First-principles data

DFT-PBE run on PdPtCo2O4 in P2/m, ε_biax = +2.25% in the (010) plane finished: largest Pd–ligand distance in the first coordination shell = 2.066 Å, out-of-plane strain ε_⊥ for the (010) orientation = -1.683 %
DFT-PBEsol run on PtPdGe2 in P21/m, uniaxially strained by +3% along [010] finished: largest Pd–ligand distance in the first coordination shell = 2.959 Å, ⟨ε_⊥⟩ = -1.163 %
DFT-PBEsol run on Pd5Al3 in Pbam, ε_biax = -1.5% in the (010) plane finished: largest Pd–ligand distance in the first coordination shell = 3.035 Å, out-of-plane strain ε_⊥ for the (010) orientation = 1.411 %
DFT-PBEsol run on Co3Pd in Imm2, -1% uniaxial strain along [100] finished: largest Pd–ligand distance in the first coordination shell = 2.567 Å, ⟨ε_⊥⟩ = 0.289 %